Cd₅Se₂STe₂ in No. 44
functional: HSE06
mixing enthalpy with respect to Imm2 Cd₅S₃Te₂ and Imm2 Cd₅Se₃Te₂: 1.900 meV/atom